formula	space group	case	functional	result
RhCoMnHf	F-43m	+0.5% uniaxial strain along [001]	DFT (PBEsol)	DOS near E<sub>F</sub> (about ±0.2 eV) 0.531 states/eV per atom; mean magnitude of the group velocity on the Fermi surface 3.116 10⁵ m/s; spin polarization around the Fermi energy 8.52 %; largest local magnetic moment (spin contribution) 3.428 Bohr magnetons; strain energy 0.061 meV/atom; σ (uniaxial, tension positive) 0.312 GPa
Ir3Co5	Pmm2	-	DFT (PBEsol)	DOS near E<sub>F</sub> (about ±0.2 eV) 1.218 states/eV per atom; spin polarization around the Fermi energy 4.07 %; largest local magnetic moment (spin contribution) 1.715 Bohr magnetons
Ga<sub>2</sub>PtSrSi	I4mm	at 10 GPa	HSE06 hybrid DFT	DOS near E<sub>F</sub> (about ±0.2 eV) 0.297 states/eV per atom
GaCo<sub>2</sub>Ge	Fm-3m	-	r2SCAN meta-GGA	DOS near E<sub>F</sub> (about ±0.2 eV) 0.331 states/eV per atom; mean magnitude of the group velocity on the Fermi surface 6.154 10⁵ m/s; spin polarization around the Fermi energy 19.46 %; VRH shear modulus G 55.53 GPa; aggregate Young's modulus Y (VRH) 151.0 GPa; C<sub>11</sub> 266.3 GPa
PdTe<sub>5</sub>	C2/m	+2% biaxial strain in the (001) plane	HSE06 hybrid DFT	DOS near E<sub>F</sub> (about ±0.2 eV) 0.082 states/eV per atom
NbSnPtS6	P3m1	-	DFT-LDA	DOS near E<sub>F</sub> (about ±0.2 eV) 0.270 states/eV per atom
Co3PtAl2	Cm	-	optB88-vdW	DOS near E<sub>F</sub> (about ±0.2 eV) 0.990 states/eV per atom; spin polarization around the Fermi energy -24.64 %; largest local magnetic moment (spin contribution) 0.890 Bohr magnetons
InPd<sub>3</sub>	Pm-3m	+3.6% biaxial strain in the (110) plane, other dimensions held	HSE06 hybrid DFT	DOS near E<sub>F</sub> (about ±0.2 eV) 0.414 states/eV per atom; mean magnitude of the group velocity on the Fermi surface 6.288 10⁵ m/s
Al<sub>6</sub>AgNiPt<sub>2</sub>	P3m1	-	r2SCAN+rVV10	DOS near E<sub>F</sub> (about ±0.2 eV) 0.186 states/eV per atom
CuTi<sub>2</sub>Hf	P4/mmm	-	PBEsol+SOC	DOS near E<sub>F</sub> (about ±0.2 eV) 0.950 states/eV per atom
GeSi<sub>8</sub>C	R3m	-4.5% uniaxial strain along [11-20]	DFT-LDA	DOS near E<sub>F</sub> (about ±0.2 eV) 0.104 states/eV per atom
GaNi<sub>5</sub>P	P4/mmm	+2% biaxial strain in the (100) plane	DFT-LDA	DOS near E<sub>F</sub> (about ±0.2 eV) 0.183 states/eV per atom; strain energy 8.575 meV/atom; mean biaxial stress (tension positive) 5.975 GPa